DFT results

Crystal; Symmetry; System; Theory; Remark; Surface formation energy [J/m2]
monoclinic BaSn5Te6; C2/m, no. 12; (010) slab, 13.6 Å film; r²SCAN+SOC; doubtful: it includes the strain energy of another functional's geometry; 0.26
tetragonal CaCu2Al2; I4/mmm, no. 139; (100) slab, 8.3 Å film; DFT-PBEsol; -; 1.17
rhombohedral Ir3Cu2; R-3m, no. 166; (10-11) slab, 4.6 Å film; r²SCAN+SOC; doubtful: it includes the strain energy of another functional's geometry; 2.54
OsAl; Pm-3m; (110) surface, 10.6 Å film; DFT-r2SCAN; -; 2.68
trigonal GaAl3N2P2; P3m1, no. 156; (11-20) slab, 8.7 Å film; PBEsol+D3(BJ); doubtful: it includes the strain energy of another functional's geometry; 0.89
orthorhombic Cs3AuGe4; Pmmn, no. 59; (100) slab, 10.7 Å film; DFT (LDA); doubtful: it includes the strain energy of another functional's geometry; 0.33
tetragonal Cr2As; P4/nmm, no. 129; (100) slab, 5.2 Å film; DFT (LDA); doubtful: it includes the strain energy of another functional's geometry; 2.46
cubic WMn2Ga; Fm-3m, no. 225; (110) slab, 4.1 Å film; PET-OMat-S (machine-learned potential); -; 2.07
tetragonal WCu4Al3; P4/mmm, no. 123; (110) slab, 9.7 Å film; EAM (force field); -; 1.57
monoclinic Zr5S2; C2/c, no. 15; (001) slab, 9.6 Å film; DFT-PBEsol; -; 1.78
rhombohedral ZnGeN2; R3m, no. 160; (11-20) slab, 4.8 Å film; PET-MAD-S 1.6 (machine-learned potential); -; 1.51
monoclinic TlCu3Se2; C2/m, no. 12; (110) slab, 11.1 Å film; DFT (LDA); doubtful: it includes the strain energy of another functional's geometry; 0.62
tetragonal Zr2PtGe2; P4/mbm, no. 127; (100) slab, 13.1 Å film; BEEF-vdW; doubtful: it includes the strain energy of another functional's geometry; 1.57
Zr5TiC6; C2/m; (100) surface, 20.8 Å film; DFT-PBEsol; -; 1.74
monoclinic Sr2ZnGa2; C2/m, no. 12; (010) slab, 4.7 Å film; DFT-HSE06; doubtful: it includes the strain energy of another functional's geometry; 0.65
tetragonal SrMgIn3; I-4m2, no. 119; (100) slab, 4.7 Å film; DFT-HSE06; doubtful: it includes the strain energy of another functional's geometry; 0.68
rhombohedral In2Al2BAs5; R3m, no. 160; (11-20) slab, 4.0 Å film; TM; doubtful: it includes the strain energy of another functional's geometry; 0.43
triclinic ScSeS; P-1, no. 2; (110) slab, 11.5 Å film; DFT-PBEsol; -; 0.75
orthorhombic ordered InP0.5As0.5; Pmc21, no. 26; (010) slab, 14.6 Å film; DFT-r2SCAN; -; 0.52
trigonal PdAuIn2; P-3m1, no. 164; (10-10) slab, 3.6 Å film; BEEF-vdW; doubtful: it includes the strain energy of another functional's geometry; 0.72
tetragonal HgGa2Po4; I-42m, no. 121; (101) slab, 5.5 Å film; PET-MAD-S 1.6 (machine-learned potential); -; 0.34
trigonal HgSnS; P3m1, no. 156; (11-20) slab, 9.9 Å film; HSE12; doubtful: it includes the strain energy of another functional's geometry; -0.02
tetragonal V4WIr5; P4/mmm, no. 123; (110) slab, 3.9 Å film; DFT-PBEsol; -; 3.35
tetragonal Mg4Sc5Ni; P4/mmm, no. 123; (101) slab, 12.6 Å film; r²SCAN+rVV10; doubtful: it includes the strain energy of another functional's geometry; 1.36